Formula & Space group & Case & Functional & Hole effective mass (harmonic mean over directions) [m_e] \\
\hline
Ba4AgAuO6 & Cmcm & at 10 GPa & DFT-PBEsol & 0.625 \\